Computed values

According to r2SCAN on HSE06 geometries, a Zr-on-Al substitution (ZrAl) in AlN (charge -1, spin 1, about C3v symmetry, nucleus: N with 4 Al at 1.92 to 1.93 Å and 1 Zr at 2.66 Å, 2.66 Å from the atom with the most spin) (remark: in a test radical the isotropic part was over 25% off the all-electron value) has an a_iso(¹⁴N) of 0.57 MHz and a ¹⁴N anisotropic hyperfine constant b (A∥ = a + 2b) of -0.74 MHz.